Computed values

| compound | space group | functional | electronic contribution to the dielectric constant from r2SCAN |
|---|---|---|---|
| NaSbIF3 | P-1 | r²SCAN | 3.67 |
| ZnThPN | P4/nmm, #129 | r²SCAN | 10.48 |